Within r2SCAN+rVV10//rev-vdW-DF2, CH₂C(ads) → CHC(ads) + H(ads) on the Cu(111) surface (remark: not checked against measurements) is found to have a reaction energy relative to isolated adsorbed species, without coadsorbate interactions of 0.08 eV.
Within HSE06+rVV10 on r2SCAN+rVV10 geometries, single K atom on suspended single-layer 1T-ZrS₂ with one V_S in the top face (where it lands from above, in a periodic sheet of 47 atoms) (remark: the spin state depends on the k-mesh) is found to have a HOMO energy referenced to vacuum at the atom-bearing face of -4.34 eV and a LUMO energy relative to the vacuum level on the atom's side of -4.06 eV.
Within r2SCAN ΔSCF, an In atom (with a share of the trapped electrons; neighbours O at 2.06, 2.14 and 2.19 Å; nearest metal In at 3.07 Å; 3.76 Å from the defect) at interstitial H (charge -1; as a hydroxyl; nearest metals In at 2.6 Å, In at 2.7 Å, In at 2.7 Å, In at 2.8 Å and In at 2.9 Å) in amorphous In-Ga-Zn oxide (In:Ga:Zn = 10:1:1) (remark: not checked against measurements; a learned potential made the glass; it may ionize in a larger cell; metals trap two of the electrons, and in HSE06 such forms are almost never as stable as charge +1; without the cell's charged background, about 0.2 eV higher per unit of positive charge) is found to have an In 3d core-level binding energy shift relative to the In average in the defect-free film of -0.31 eV.
the gas-phase reaction Ag(hfac)(N2) → Ag(hfac) + N2 (hfac: hexafluoroacetylacetonato) was studied in ωB97M(2)//PBE0-D3(BJ) (remark: not checked against measurements), where its bond dissociation enthalpy, ΔH_298 equals 39.8 kJ mol⁻¹.
F occupying the oxygen site in amorphous 3:1:1 In-Ga-Zn oxide (at an O site originally bonded to Ga at 1.86 Å, Zn at 2.06 Å, In at 2.34 Å, In at 2.48 Å) was studied in HSE06 (remark: a learned potential made the glass; not checked against measurements; one site in one model), where its charge-state transition level (+/-) under the CBM equals -1.20 eV.
A surface O atom (bonded to Si, and to Si of the adsorbate; level with the adsorbate-free surface's top heavy atom) beside the adsorbed product of the step O-SiMe2(NMe2)* + H → O-SiMe(NMe2)(CH2)* + H2 (earlier: SiMe2(NMe2)2 binds at O-H and loses NMe2 as HNMe2) on α-cristobalite SiO₂(101) with 4.9 Q³ silanols/nm² (coverage 0.61 per nm²) was studied in HSE06 ΔSCF on r2SCAN+rVV10 geometries (remark: its lab check passed, but had no case like this; the product may have lower forms), where its O 1s BE (vs. E_vac of the adsorbate-free surface, one-point calibration to experiment) equals 537.69 eV and its ΔE_B(O 1s) relative to the substrate line equals -0.27 eV.
a dangling bond on an N atom bonded to three Ga, near SiO₂/polar-Al₀.₂₅Ga₀.₇₅N interfaces (1.0 Å into the Al0.25Ga0.75N from interface 2, the N face, (000-1), of Al0.25Ga0.75N against SiO2, total charge 0, reaction: N• + H2 → N-H + H) was studied in r2SCAN + transition-state theory with a kT/h prefactor (remark: one path at one site in one model; not checked against measurements), where its common logarithm of the forward rate coefficient in s⁻¹, with zero-point correction, at 125 °C equals 9.4, its common logarithm of the forward rate coefficient in s⁻¹, with zero-point correction, at 400 °C equals 11.1, its log10 k_r (s⁻¹, ZPE-corrected, T = 125 °C) equals 2.7 and its log10 k_r (s⁻¹, ZPE-corrected, T = 400 °C) equals 7.1.
Within r2SCAN+rVV10, a pseudomorphic V overlayer on Cu(110) (2 monolayers) is found to have an electron work function of 3.95 eV, a nearest-neighbour distance between first-layer atoms and substrate Cu atoms of 2.59 angstrom, a Bader charge q per atom, first atomic layer of 0.35 e, an abs(μ_spin) per atom (Hirshfeld, top layer) of 1.95 Bohr magnetons and an E_d − E_F of the surface layer of 0.67 eV.
H₂_ads on rhodium (211) was studied in rev-vdW-DF2, where its zero-point energy change on adsorption (ΔZPE) equals 0.07 eV, its adsorbate net charge from Bader charge analysis equals -0.01 e, its adsorbate-induced work function change, one adsorbate per 1.07 nm² equals -0.12 eV and its largest harmonic frequency of the adsorbed species equals 2377 cm⁻¹.
Within RPBE on rescaled rev-vdW-DF2 geometries, Ta_Al in Al₃Ta(110) (Al termination, depth 5.3 Å) (remark: the same calculation in rev-vdW-DF2 missed its lab check on pure metals) is found to have a formation energy of substitutional Ta on the Al site (referenced to the elemental solids) of 1.30 eV.
Within HSE06, V_O in amorphous In-Zn-O (In:Zn = 1:3 at. ratio) (mean over sites, Fermi level at the conduction band minimum, against ½O2) (remark: a learned potential made the glass; not checked against measurements; some of its traps are shallow in r2SCAN, and may ionise in a larger cell) is found to have an E_f (q = 0) of 3.41 eV.
a Si DB (SiO2≡Si•) near the SiO₂/strained Si₀.₇₅Ge₀.₂₅(110) interface (Si₀.₇₅Ge₀.₂₅ lattice-matched to Si) (1.4 Å into the amorphous SiO2 from interface 1, total charge 0, reaction: Si• + HCl → Si-Cl + H) was studied in RPBE + transition-state theory with a kT/h prefactor (remark: one path at one site in one model; not checked against measurements), where its common logarithm of the forward rate coefficient in s⁻¹, with zero-point correction, at 125 °C equals 8.4, its common logarithm of the forward rate coefficient in s⁻¹, with zero-point correction, at 400 °C equals 10.5, its log10 k_r (s⁻¹, ZPE-corrected, T = 125 °C) equals 8.2 and its log10 k_r (s⁻¹, ZPE-corrected, T = 400 °C) equals 10.3.
CCHCHCHC on the Sc/Si-terminated ScSi(010) surface (c < a < b setting) was studied in rev-vdW-DF2, where its adsorbate net charge from Bader charge analysis equals -3.20 e, its adsorbate-induced work function change, one adsorbate per 1.16 nm² equals 0.35 eV and its largest harmonic frequency of the adsorbed species equals 3042 cm⁻¹.
Within HSE06, wurtzite GaN with Ge on 18.8% of the cation sites and compensating vacancies on 6.25% of the cation sites (stress-free, one quasi-random Ga36Ge9N48 cell) (remark: not checked against measurements) is found to have a thickness-mode electromechanical coupling coefficient kt² of 1.7 %.
loss of one Br atom from adsorbed SiBr₃I to the surface, forming SiBr₂I* and Br*, on Si-terminated MoSi₂(112) in the tetragonal phase was studied in r2SCAN+rVV10//rev-vdW-DF2 (remark: the same calculation in rev-vdW-DF2 missed its lab check), where its E_TS relative to the gas-phase reactant equals -0.71 eV.
Within r²SCAN, substitutional germanium on the cobalt site (GeCo) in CoSi (cobalt monosilicide) (P2₁3) (remark: not checked against measurements; may not be converged with the cell's size) is found to have a formation energy relative to the most stable Ge site in the extreme Co-rich limit, where a native defect has zero formation energy of 4.83 eV, a formation energy relative to the most stable Ge site in the extreme Si-rich limit, where a native defect has zero formation energy of 1.47 eV and a relative formation energy of Ge (most stable site = 0) at chemical potentials midway between the two limits of 3.15 eV.
The reaction BCl* → B* + Cl* (decomposition of an adsorbed fragment; the group's Cl moves to a surface Si atom that is bonded to its site) bridging neighbouring atoms of two dimers in one row (Si and Si) on otherwise clean Si(001)-2×1 (2.36 nm² cell) was studied in HSE06-D3(BJ)//r2SCAN+rVV10 (remark: r2SCAN+rVV10 missed its lab check on barriers; a state with two lone dangling bonds may have a lower, spin-polarized form; the surface rearranged as it relaxed), where its energy barrier equals 1.47 eV and its reverse barrier height E_b,rev equals 1.15 eV.
the gas-phase reaction RuCp2 → RuCp + Cp was studied in PBE0-D3(BJ), where its initial-state Ru-C bond length for the ligand that is lost equals 2.170 angstrom, its total Wiberg-Mayer bond order to the leaving ligand equals 1.74, its atoms-in-molecules (AIM) charge on the leaving ligand in the reactant equals -0.31 e and its D_e to unrelaxed fragments equals 630 kJ mol⁻¹.
Within ωB97M-V/C-PCM//B3LYP-D4, the transformation of SiH₂(CH₃)(SiH₂OH) plus H₂O into SiH₃(CH₃) plus SiH₂(OH)₂ under aqueous conditions (undissociated molecules at 1 mol/L in pure water, no explicit solvent) (remark: checked against only a few measurements) is found to have a Gibbs free energy of reaction at 25 °C of -127.0 kJ mol⁻¹.
CH3NC adsorbed on Ru(0001) was studied in rev-vdW-DF2, where its minimum adsorbate–surface C–Ru distance equals 2.02 angstrom, its minimum adsorbate–surface N–Ru distance equals 2.17 angstrom, its maximum C–N bond distance in the adsorbate equals 1.45 angstrom and its maximum C–H bond distance in the adsorbate equals 1.11 angstrom.
ReGa3 (P42/mnm) (r2SCAN structure) was studied in HSE06 + Boltzmann transport with a constant mean free path (remark: the same calculation in r2SCAN missed its lab check), where its single-band carrier concentration at 295 K from the absolute value of the mean R_H equals 1.21 ×10²² cm⁻³ and its μ_H/λ at 295 K (mean free path λ in nm) equals 1.58 cm² V⁻¹ s⁻¹.
Within a collision-limit estimate on PBE0-D3(BJ), the gas-phase reaction CoCp(CO)(CNMe) → CoCp(CNMe) + CO (CNMe: methyl isocyanide) (remark: not checked against measurements) is found to have a log10 of an upper bound on the high-pressure rate constant in s⁻¹ at 200 °C of 3.8, a log10 of an upper bound on the high-pressure rate constant in s⁻¹ at 300 °C of 6.3 and a log10 of an upper bound on the high-pressure rate constant in s⁻¹ at 400 °C of 8.1.
A Cl atom (bonded to Sn; accepting an H bond from O; one of 4 alike) of intact adsorbed SnCl4 on α-Al₂O₃ (0001) (hydroxylated, bridging OH: 15.3 nm⁻²) (coverage 0.73 per nm²) was studied in HSE06 ΔSCF on r2SCAN+rVV10 geometries (remark: not checked against measurements; a bond of the surface opens), where its Cl 2p3/2 CLS vs. Sn-bonded Cl in gas-phase SnCl₄ equals -2.86 eV.
the gas-phase EI fragmentation Zn(SH) + e⁻ → [SH]⁺ + Zn + 2e⁻ was studied in CCSD(T)//ωB97X-D3(BJ) (remark: not checked against measurements), where its thermodynamic energy threshold E_thr at 0 K equals 11.56 eV.